First-principles data

GaSb (gallium antimonide) [F-43m], PKA on the Sb sublattice, bonded to 4 Ga, 144-atom cell at 0 K, kicked about 3° off [110], 33° from pointing at a bonded neighbour, on a line that passes 0.2 Å from the Sb atom 4.3 Å ahead, one trajectory after a recoil of 15.7 eV | r²SCAN molecular dynamics | number of gallium vacancies remaining: 1 | number of antimony vacancies remaining: 0.00 | residual misplaced atom count (interstitial, shifted or anti-site): 1 | number of replacement atoms (excluding antisites): 1 | final distance of the primary recoil atom from its original lattice site: 0.3 angstrom